First-principles data

1. tetragonal PbLa2Se4 (I-42d, no. 122): r2SCAN+rVV10 crystal density 7.04 g/cm³, E_hull (compound itself excluded from the hull) 9 meV per atom, atomization energy per atom 5.06 eV/atom
2. delafossite CuAlO2 (R-3m): HSEsol calculated band gap 3.59 eV
3. Pd2VO6 (P42/mnm): DFT (r2SCAN) magnetic moment per atom 0.00 μB per atom
4. tetragonal Mn3GaGe4 (P-4n2, no. 118), (102) surface plane: DFT (r2SCAN) (remark: perhaps lowered by a distortion) surface energy per unit area 0.98 J/m2
5. triclinic Cs2As6Te (P-1, no. 2): r2SCAN+rVV10 crystal density 4.24 g/cm³, E_hull (compound itself excluded from the hull) 74 meV per atom, atomization energy per atom 2.87 eV/atom
6. orthorhombic BeSiAs2 (Pmc2_1, no. 26), (010) surface plane: DFT (r2SCAN) surface energy per unit area 0.53 J/m2
7. wurtzite-derived MgGeN2: DFT (r2SCAN) bulk modulus 162 GPa
8. SrO2 (I41/acd): DFT (r2SCAN) ΔHf -2.03 eV/atom [experiment: SrO2 (I4/mmm): formation enthalpy = -641.42 kJ/mol, or -2.216 eV/atom (298 K)]
9. tetragonal Ta7Ga2 (I4/mmm, no. 139), (001) surface plane: DFT (r2SCAN) surface energy per unit area 0.93 J/m2
10. trigonal Nb3Mo18Tc4S47 (P31m, no. 157): r2SCAN+rVV10 crystal density 5.00 g/cm³, E_hull (compound itself excluded from the hull) 45 meV per atom, atomization energy per atom 5.12 eV/atom
11. NaLiMgSn2Se4 (R3m): r2SCAN+rVV10 bulk modulus 40 GPa
12. rhombohedral Mg3RuIr6ZnP6 (R-3m, no. 166): DFT (PBEsol) mean atomic volume 14.1 Å³ per atom
13. Li2Mg3Ti5O3N5F2 (P4/mmm): DFT (r2SCAN) crystal density 4.33 g/cm³, E_hull (compound itself excluded from the hull) 50 meV per atom, atomization energy per atom 5.74 eV/atom, DOS at the Fermi level 0.20 per eV per atom
14. trigonal Cs3RbSc12Hf8N24 (P-3m1, no. 164): DFT (r2SCAN) magnetic moment per atom 0.00 μB per atom
15. tetragonal FeTaO4 (I4_1md, no. 109), (100) surface plane: DFT (r2SCAN) IP 7.20 eV
16. ZrTi3Ru4 (Im-3m): a learned potential, on slabs that it relaxed and DFT didn't mean surface energy γ of the equilibrium morphology (slabs relaxed by ML force field, not by DFT) 3.07 J/m2, Wulff area fraction of the main facet family from slabs relaxed with a machine-learning potential but not with DFT 44 %, flatness of the Wulff construction from slabs optimized with a machine-learned interatomic potential and not with DFT 1, elongation of the Wulff construction from slabs optimized with a machine learning interatomic potential but not with DFT 1, Wulff shape sphericity (MLIP-relaxed slabs, no DFT relaxation) 0.98
17. HgIn2GeP4 (P-42m): DFT (PBEsol) magnetic moment per atom 0.00 μB per atom
18. trigonal LiFeIr3Al (P3m1, no. 156): DFT (r2SCAN) calculated band gap 0.00 eV
19. orthorhombic Lu6Fe4Pd5 (Cmmm, no. 65), (110) surface plane: DFT (r2SCAN) surface energy per unit area 1.56 J/m2
20. orthorhombic Zr6Al4N3 (Cmcm, no. 63): DFT (LDA) magnetic moment per atom 0.00 μB per atom
21. (N2O)(SO2F2)2 (P1), (10-2) surface: r2SCAN+rVV10 surface energy per unit area 0.11 J/m2
22. orthorhombic Mg5NbRh4 (Cmmm, no. 65): DFT (r2SCAN) ΔHf -0.52 eV/atom
23. TaBC (Cmcm): DFT (r2SCAN) ΔHf -0.35 eV/atom
24. orthorhombic Sc2Pt (Pnma, no. 62): DFT (r2SCAN) crystal density 7.75 g/cm³, E_hull (compound itself excluded from the hull) -56 meV per atom, atomization energy per atom 5.63 eV/atom, DOS at the Fermi level 0.96 per eV per atom